Computed values

With LDA, we obtain for rhombohedral ordered Sn$_{0.75}$Ge$_{0.25}$Te (R3m) an enthalpy of mixing ΔH$_{mix}$ from the R3m end members GeTe and SnTe of 17.63 meV atom⁻¹ and an ω$_{max}$(Γ) of the simulation cell of 120.3 cm^-1.